Calculated properties

SrBaAs3 (Cmmm) was studied in r2SCAN+rVV10, where its volume-normalized absorption cross section of a small nanosphere in water (400–700 nm) equals 10 μm²/μm³ and its volume-normalized absorption cross section of a small nanosphere in water (700–1350 nm) equals 10 μm²/μm³.
CaCuBi (P63/mmc) was studied in r2SCAN+rVV10, where its number of 3d electrons per copper atom in filled states equals 9.8, its centre of gravity of the occupied Cu 3d states with respect to the Fermi energy equals -3.53 eV, its number of 6s electrons per bismuth atom in filled states equals 1.8, its centre of gravity of the occupied Bi 6s states with respect to the Fermi energy equals -11.86 eV, its number of 6p electrons per bismuth atom in filled states equals 4.6 and its centre of gravity of the occupied Bi 6p states with respect to the Fermi energy equals -3.26 eV.
Within r2SCAN+rVV10, Bi2TbTl3Te6 (C2/m) is found to have an effective mass of holes at 5° to the ab-plane normal of 0.41 mₑ, a hole band mass in a direction inclined at 5° to [100] of 0.74 mₑ and a m*_h,b of 1.0 mₑ.
La4Mg3Pd (P4/mmm) was studied in r²SCAN, where its unscreened plasma frequency equals 3.09 eV, its rms electron group velocity at E_F equals 3.61 ×10⁵ m/s, its λ × ρ_0 equals 21.1 ×10⁻¹⁶ Ω m², its minimum plasma frequency equals 3.00 eV, its largest intraband plasma frequency equals 3.14 eV and its resistivity–mean free path product along the best axis equals 19.6 ×10⁻¹⁶ Ω m².